Computed values

Compound  Symmetry  System  Theory  Remark  Result
gas-phase reaction HF + cyclo[OSiH2OSiH2OSiH2OSiH2] → HOSiH2OSiH2OSiH2OSiH2F  -  second reactant: a molecular model of a siloxane ring of four Si; surface modeled: silica  ωB97M-V//ωB97X-D3(BJ)  -  Eckart tunnelling correction κ for the highest-energy TS at 100 °C 1.3; Eckart tunnelling correction κ for the highest-energy TS at 200 °C 1.2; Eckart tunnelling correction κ for the highest-energy TS at 300 °C 1.1; Eckart tunnelling correction κ for the highest-energy TS at 400 °C 1.1
substitutional F impurity at a lattice site 0.7 Å beneath the (10-10) surface of Ru  -  F relaxes off the site  rev-vdW-DF2  metastable, as the impurity lies lower away from the site  signed vertical distance of F above the clean slab's top atoms 0.95 angstrom; off-centre displacement of the fluorine atom 2.13 angstrom; nearest F–Ru separation 2.18 angstrom; Bader charge on F -0.67 e; maximum atomic displacement d_max in the host 0.06 angstrom
bare RuAl(110)  -  surface Ru atom (bonded to 6 Al and 4 Ru, and to C and Al of the adsorbate; 0.1 Å above the adsorbate-free surface's top heavy atom) beside reacted AlMe2(OiPr) (split into C4H10AlO (on Al and Ru) and CH3 (on Ru)), coverage 1.00 per nm²  RPBE ΔSCF on r2SCAN+rVV10 geometries  its lab check passed, but had no case like this; other products may be lower  ruthenium 3d5/2 core-electron binding energy shift (ΔCEBE) from the same level in the substrate 0.20 eV
helium–rubidium neutral-atom pair in isolation  -  lowest electronic state found, relative to the separate atoms  scalar-relativistic ωB97M-V  not checked against measurements  energy relative to the separated atoms at R = 1.3 Å 9.672 eV; energy relative to the separated atoms at R = 1.4 Å 6.909 eV; energy relative to the separated atoms at R = 1.5 Å 4.906 eV; energy relative to the separated atoms at R = 1.6 Å 3.468 eV; energy relative to the separated atoms at R = 1.8 Å 1.723 eV; energy relative to the separated atoms at R = 2 Å 0.868 eV
Si3N4  P63/m  cleavage on the (10-11) plane, β-Si3N4-type structure, cut between atomic planes 0.26 Å apart, with N outermost on both sides  r²SCAN  not checked against measurements  ideal work of separation W_sep to create two unrelaxed surfaces 7.86 J m⁻²; peak tensile stress in unrelaxed cleavage 62.7 GPa; opening displacement at peak traction 0.45 angstrom; unrelaxed work of separation per bond broken 4.48 eV
NH₂ adsorption complex on hydroxylated wz-ZnO(10-10) (3.0 terminal OH/nm², 3.0 bridging OH/nm², 3.0 H₂O/nm²)  -  coverage 0.75 per nm², intact  r2SCAN+rVV10  -  surface deformation energy 0.34 eV; adsorbate distortion energy 0.02 eV; interaction energy of the deformed adsorbate and surface -0.89 eV; change in nonlocal dispersion energy on adsorption -0.15 eV; change in zero-point energy upon adsorption 0.14 eV; highest adsorbate harmonic frequency 3505 cm-1
conversion of cyclo[CH(SiI)CHCHCHCH]* to cyclo[CH(Si)CHCHCHCH]* + I* over PtSi(011) (Si-terminated, axes chosen so that b < a < c)  -  -  harmonic transition-state theory on optB88-vdW//rev-vdW-DF2  the same calculation in rev-vdW-DF2 missed its lab check on barriers; the saddle has no imaginary mode on a rigid slab  log10(k1/s⁻¹), forward step, T = 200 °C 7.2; log10(k1/s⁻¹), forward step, T = 300 °C 8.1; log10(k1/s⁻¹), forward step, T = 400 °C 8.8; base-10 logarithm of the per-site reverse rate constant in s⁻¹ at 300 °C and unit coverages 7.0
wurtzite AlN with 16.7% Lu on the cation sublattice  -  stress-free, one quasi-random Al40Lu8N48 cell, uniform polarization reversal through the layered hexagonal structure  GGA-PBEsol  the same calculation in r2SCAN+rVV10 missed its lab check; real films switch at far lower fields  intrinsic switching field from the maximum slope of the energy path, forward 21.0 MV/cm; intrinsic Ec from the steepest slope of the path (backward) 20.8 MV/cm
amorphous sp²-bonded BN  -  one Ar atom, at one cell's lowest site, centred 3.05 Å from the nearest atom of the undisturbed glass, closest contact Ar to B 3.09 Å, at rest  r2SCAN+rVV10  the glass is a bond-switching model  highest harmonic vibrational wavenumber of the guest in the rigid glass 120 cm-1; 2nd highest harmonic eigenfrequency of the guest with the glass immobilised 50 cm-1; 3rd highest harmonic frequency from the guest-only partial Hessian 40 cm-1
hydroxylated m-HfO₂(-111) surface (OH coverage: 2.3 nm⁻² terminal, 2.3 nm⁻² bridging)  -  band of the antisymmetric deformation of CH3 bonded to N (4 modes per cell) at the reacting site after the step O-H* + SiMe2(NMe2)2 → O-SiMe2(NMe2)* + HNMe2, 1.3 nm² cell  rev-vdW-DF2  such values missed their lab check in r2SCAN+rVV10; the product may have lower forms  intensity-weighted band center in the harmonic approximation 1448 cm-1
rupture of the Si–Si bond in Si(SiH₃)F₂-SiH₃ (a cluster representing silicon) on acid hydrolysis with H₃O⁺ in aqueous medium  -  3 further explicit waters, etchant at 1 mol/L, direct path with no adduct  ωB97M-V/SMD//B3LYP-D4  this method missed its lab check; the change with temperature is unreliable; probably too high, as the hydronium must stay beside the bond  Gibbs free energy barrier at 80 °C (largest rise from the reactants or any preceding minimum) 160.7 kJ mol⁻¹; log10 of the Eyring rate constant per bond (s⁻¹) at 80 °C and 1 M etchant -10.9; Gibbs free energy barrier at 160 °C (largest rise from the reactants or any preceding minimum) 175.8 kJ mol⁻¹; log10 of the Eyring rate constant per bond (s⁻¹) at 160 °C and 1 M etchant -8.2
amorphous In-Ga-Zn-O (In:Ga:Zn = 10:1:1)  -  O atom (bonded to 2 In and 1 Ga; 3.00 Å from the defect) at an O vacancy (charge +2; the missing O was bonded to 3 In; nearest metals In at 2.3 Å, In at 2.5 Å, In at 3.0 Å, In at 3.2 Å and In at 3.5 Å)  HSE06 on r2SCAN geometries  such values missed their lab check; a learned potential made the glass  oxygen-17 quadrupolar coupling C_Q 5.73 MHz
amorphous oxide of In and Zn in the atomic ratio 1:1  -  O atom (bonded to 2 In and 2 Zn at 1.91 to 2.28 Å), defect-free, quenched sample 2  HSE06 on r2SCAN geometries  such values missed their lab check; a learned potential made the glass  oxygen-17 quadrupolar coupling C_Q -2.74 MHz
uncovered (111) face of iridium  -  surface Ir atom (bonded to 9 Ir, and to C of the adsorbate; 0.1 Å above the adsorbate-free surface's top heavy atom) beside reacted Ru(EtCp)2 (split into C14H17Ru (on Ir) and H (on Ir)), coverage 0.98 per nm²  r2SCAN on r2SCAN+rVV10 geometries  other products may be lower  Q_Bader of Ir (ground state) 0.05 e; final-state partial charge on Ir from Bader analysis, including the charge of the core hole -0.12 e
monoclinic La₂Ni₅B₄  C2/m  r2SCAN structure, axes b < c < a  LAK  -  resistivity-mean free path product ρλ in the constant-λ approximation (from the orientationally averaged conductivity) 21.1 ×10⁻¹⁶ Ω m²
Si–O bond-breaking reaction of water with Si(OH)₃-OSiH₃ (a cluster mimicking SiO₂) promoted by F⁻(aq)  -  3 further explicit waters, etchant at 1 mol/L, associative path  LC-ωPBE-D3(BJ)/SMD//B3LYP-D4  this method missed its lab check; the change with temperature is unreliable  log10 of the Eyring rate constant per bond (s⁻¹) at 80 °C and 1 M etchant 0.1